Computed values

* hexagonal MnSe (P63/mmc), parallel spins: LDA electronic density of states near the Fermi level (within about 0.4 eV) 1.034 states/eV per atom, electron spin polarization in an energy window around EF -39.43 %, maximum local spin moment 2.780 Bohr magnetons
* trigonal Cu5Al3 (P3m1): HISS cell volume per atom 13.4 Å³ per atom
* B20 RuGe (P213): LDA absorption edge at α = 10 μm⁻¹ 0.298 eV, spectral reflectance at 589 nm 54.94 %, real refractive index (589 nm) 4.526, Im(ñ) at 589 nm 3.105, real refractive index (193 nm) 2.587, Im(ñ) at 193 nm 2.893
* Cu2ZnGeTe4 (I-42m), +0.5% biaxial strain in the (110) plane: PBEsol strain energy per atom 0.243 meV/atom, mean in-plane normal stress in the tension-positive convention 0.503 GPa
* tetragonal Hf2ZrSnO8 (I-42m): SevenNet-0 (machine-learned potential) (remark: without LO-TO splitting) top zone-centre optical mode 685 cm-1
* hexagonal Zr3InN2 (P63/mmc), pressure: 12 GPa: r²SCAN cell volume per atom 14.7 Å³ per atom
* tetragonal Pb4As2O (I4mm): PBEsol cell volume per atom 25.4 Å³ per atom
* Sn2BiSbTe5 (P1), P1 order with 67% unlike pairs: PBEsol spectral reflectance at 589 nm 68.19 %, real refractive index (589 nm) 3.305, Im(ñ) at 589 nm 4.798, real refractive index (193 nm) 1.457, Im(ñ) at 193 nm 1.873
* cubic Pt7In (Fm-3m): HISS calculated electronic band gap 0.00 eV
* orthorhombic AgAuGa2Se4 (Fmm2): PET-MAD-S 1.6 (machine-learned potential) cell volume per atom 24.6 Å³ per atom
* NiAuIn (Imma): r²SCAN cell volume per atom 18.3 Å³ per atom
* rhombohedral Sc2InO (R-3m), pressure: 1.5 GPa: r²SCAN electronic density of states near the Fermi level (within about 0.2 eV) 0.295 states/eV per atom, mean Fermi velocity ⟨vF⟩ 5.076 10⁵ m/s
* C3H5N3O4 (Cc), at 6 GPa: PET-MAD-S 1.6+D3(BJ) (machine-learned potential) minimum optical phonon frequency ω_min at the Γ point (imaginary modes negative) 82.90 cm-1
* trigonal Mg3Zn3S2Se4 (P3m1): LDA cell volume per atom 22.2 Å³ per atom
* hexagonal Mn4SnC2As (P-6m2): LDA (remark: not the ground state) C13 125.8 GPa, C33 273.7 GPa, C44 79.80 GPa, maximum local spin moment 1.653 Bohr magnetons, MAE (positive for easy axis) -0.050 meV/atom, K_MCA (> 0 for an easy axis) -0.720 MJ/m³
* tetragonal CI4 (I-42m), under uniaxial strain of -0.8% in the [110] direction: HSE06+D3 calculated lowest direct bandgap 2.181 eV